orthorhombic SnGe [Pmma] by PET-MAD-S 1.6 (machine-learned potential) -> shear modulus (Hill average) 25.16 GPa, Young's modulus (Hill average) 64.37 GPa, Poisson's ratio (Hill average) 0.279, Vickers hardness (empirical estimate) 3.799 GPa, longitudinal speed of sound in a polycrystal 3.879 km/s, transverse speed of sound in a polycrystal 2.147 km/s
orthorhombic Co6PtMn5 [Cmmm] by MACE-MPA-0 (machine-learned potential) -> shear modulus (Hill average) 71.42 GPa, Young's modulus (Hill average) 188.3 GPa, Poisson's ratio (Hill average) 0.319, longitudinal speed of sound in a polycrystal 5.350 km/s, transverse speed of sound in a polycrystal 2.760 km/s, elastic Debye temperature 400.2 K
triclinic GaS2 [P-1] by r2SCAN+D3(BJ) -> shear modulus (Hill average) 15.62 GPa, Young's modulus (Hill average) 39.01 GPa, Poisson's ratio (Hill average) 0.249
Sn6GeSi5 [P3m1] by PET-MAD-S 1.6 (machine-learned potential) -> shear modulus (Hill average) 28.85 GPa, Young's modulus (Hill average) 73.93 GPa, elastic constant C11 95.72 GPa, elastic constant C12 38.72 GPa, elastic constant C13 30.10 GPa, elastic constant C33 119.2 GPa
trigonal Zr4Mg2CN [P-3m1] by PET-OMAD-S (machine-learned potential) -> shear modulus (Hill average) 47.89 GPa, Young's modulus (Hill average) 120.6 GPa, elastic constant C11 179.4 GPa, elastic constant C12 59.35 GPa, elastic constant C13 38.57 GPa, elastic constant C33 131.3 GPa
Fe5Ga4Si [P4/mmm] by PET-OMat-S (machine-learned potential) -> shear modulus (Hill average) 68.76 GPa, Young's modulus (Hill average) 182.3 GPa, elastic constant C11 242.2 GPa, elastic constant C12 151.1 GPa, elastic constant C13 147.8 GPa, elastic constant C33 202.6 GPa
tetragonal Ni2PdMn3Fe6 [P4/mmm] by SevenNet-0 (machine-learned potential) -> shear modulus (Hill average) 82.12 GPa, Young's modulus (Hill average) 219.7 GPa, elastic constant C11 380.8 GPa, elastic constant C12 77.90 GPa, elastic constant C13 208.4 GPa, elastic constant C33 285.7 GPa
In4Al2Sb3As3 [P-4m2] by DFT-PBEsol -> shear modulus (Hill average) 25.24 GPa, Young's modulus (Hill average) 65.23 GPa, elastic constant C11 90.51 GPa, elastic constant C12 26.30 GPa, elastic constant C13 40.66 GPa, elastic constant C33 74.59 GPa
tetragonal Au3Zr5 [P4/mmm] by MACE-MPA-0 (machine-learned potential) -> shear modulus (Hill average) 35.41 GPa, Young's modulus (Hill average) 96.93 GPa, elastic constant C11 185.8 GPa, elastic constant C12 98.61 GPa, elastic constant C13 117.7 GPa, elastic constant C33 117.7 GPa
orthorhombic AgPt6Zr [Amm2] by EAM (force field) -> shear modulus (Hill average) 30.54 GPa, Young's modulus (Hill average) 86.97 GPa, highest zone-centre vibration of the computed cell 204.8 cm⁻¹, energy relative to the P4/mmm order -5.805 meV/atom, Poisson's ratio (Hill average) 0.424, longitudinal speed of sound in a polycrystal 3.621 km/s
Zr8Ir5RhMn2 [Cm] by PET-OMat-S (machine-learned potential) -> shear modulus (Hill average) 37.44 GPa, Young's modulus (Hill average) 103.0 GPa, Poisson's ratio (Hill average) 0.376, longitudinal speed of sound in a polycrystal 4.199 km/s, transverse speed of sound in a polycrystal 1.873 km/s, elastic Debye temperature 237.8 K
orthorhombic Al3In2PAs4 [Imm2] by MACE-MPA-0+D3(BJ) (machine-learned potential) -> shear modulus (Hill average) 29.80 GPa, Young's modulus (Hill average) 79.16 GPa, Poisson's ratio (Hill average) 0.328, Vickers hardness (empirical estimate) 4.499 GPa, longitudinal speed of sound in a polycrystal 5.162 km/s, transverse speed of sound in a polycrystal 2.610 km/s
KIrSe2 [R-3m] by MACE-MPA-0 (machine-learned potential) -> shear modulus (Hill average) 30.55 GPa, Young's modulus (Hill average) 78.67 GPa, elastic constant C11 132.1 GPa, elastic constant C12 45.40 GPa, elastic constant C13 33.83 GPa, elastic constant C33 82.53 GPa
tetragonal RuGe2 [I4/mcm] by PET-MAD-S 1.6 (machine-learned potential) -> shear modulus (Hill average) 63.08 GPa, Young's modulus (Hill average) 163.3 GPa, elastic constant C11 212.9 GPa, elastic constant C12 81.04 GPa, elastic constant C13 90.05 GPa, elastic constant C33 249.1 GPa
CaZnSb2 [I4/mmm] by DFT-r2SCAN -> shear modulus (Hill average) 24.60 GPa, Young's modulus (Hill average) 62.30 GPa, elastic constant C11 105.5 GPa, elastic constant C12 36.93 GPa, elastic constant C13 18.83 GPa, elastic constant C33 60.65 GPa
orthorhombic Hg2ZnMgSeTe3 [Aem2] by PET-OMat-S (machine-learned potential) -> shear modulus (Hill average) 15.57 GPa, Young's modulus (Hill average) 41.00 GPa, highest zone-centre vibration of the computed cell 256.1 cm⁻¹, energy relative to the Pmm2 order -6.737 meV/atom, Poisson's ratio (Hill average) 0.317, longitudinal speed of sound in a polycrystal 3.085 km/s
tetragonal Pb2HgMgAs4 [I-4] by DFT-r2SCAN -> shear modulus (Hill average) 20.32 GPa, Young's modulus (Hill average) 53.43 GPa, elastic constant C11 64.09 GPa, elastic constant C12 40.50 GPa, elastic constant C13 39.41 GPa, elastic constant C33 65.88 GPa
tetragonal In3CuSb2Te2 [P-4m2] by PET-OMAD-S (machine-learned potential) -> shear modulus (Hill average) 19.30 GPa, Young's modulus (Hill average) 50.65 GPa, elastic constant C11 75.50 GPa, elastic constant C12 22.21 GPa, elastic constant C13 37.35 GPa, elastic constant C33 59.73 GPa
NpIn3 [Pm-3m] by SevenNet-l3i5 (machine-learned potential) -> shear modulus (Hill average) 16.80 GPa, Young's modulus (Hill average) 45.54 GPa, Poisson's ratio (Hill average) 0.355, longitudinal speed of sound in a polycrystal 2.788 km/s, transverse speed of sound in a polycrystal 1.320 km/s, elastic Debye temperature 151.1 K
monoclinic GaZnRh2Ti2 [C2/m] by MACE-MPA-0 (machine-learned potential) -> shear modulus (Hill average) 57.89 GPa, Young's modulus (Hill average) 155.0 GPa, Poisson's ratio (Hill average) 0.339, longitudinal speed of sound in a polycrystal 5.457 km/s, transverse speed of sound in a polycrystal 2.696 km/s, elastic Debye temperature 364.0 K
W5Mo3 [P4/mmm] by DFT-r2SCAN -> shear modulus (Hill average) 151.6 GPa, Young's modulus (Hill average) 389.7 GPa, elastic constant C11 539.9 GPa, elastic constant C12 182.3 GPa, elastic constant C13 185.2 GPa, elastic constant C33 538.2 GPa
tetragonal GaBN2 [P-4m2] by PET-MAD-S 1.6+D3(BJ) (machine-learned potential) -> shear modulus (Hill average) 179.2 GPa, Young's modulus (Hill average) 442.5 GPa, elastic constant C11 554.4 GPa, elastic constant C12 62.78 GPa, elastic constant C13 189.4 GPa, elastic constant C33 515.9 GPa
tetragonal Pt2Hf [I4/mmm] by PET-OMAD-S (machine-learned potential) -> shear modulus (Hill average) 57.85 GPa, Young's modulus (Hill average) 158.5 GPa, elastic constant C11 239.0 GPa, elastic constant C12 204.6 GPa, elastic constant C13 158.6 GPa, elastic constant C33 304.9 GPa
rhombohedral Ge4Sn3Se2Te5 [R3m] by PET-OMat-S (machine-learned potential) -> shear modulus (Hill average) 13.58 GPa, Young's modulus (Hill average) 35.33 GPa, elastic constant C11 64.42 GPa, elastic constant C12 19.31 GPa, elastic constant C13 20.40 GPa, elastic constant C33 31.77 GPa